| crystal | functional | remark | result |
|---|---|---|---|
| gas-phase reaction Al(EtCp)(CH3)2 → Al(CH3)2 + EtCp | ωB97M-V//PBE0-D3(BJ) | not checked against measurements | ΔrH(298 K) 339.9 kJ/mol |
| gas-phase reaction Ag(OtBu) → Ag(OH) + Me2C=CH2 | PBE0-D3(BJ) | not checked against measurements | ΔH_rxn at 298 K 71.8 kJ/mol; reaction entropy change at 298 K, 1 bar 172 J/(mol K) |